Simulation summary

[r²SCAN] amorphous phase of InGaZnO₄ (3 K/ps quench), O atom (bonded to 1 In and 2 Ga at 1.79 to 2.23 Å), defect-free, melt-quenched sample 5 (remark: such values missed their lab check; a learned potential made the glass): nuclear quadrupole coupling constant C_Q of ¹⁷O = 5.45 MHz, ηQ = 0.52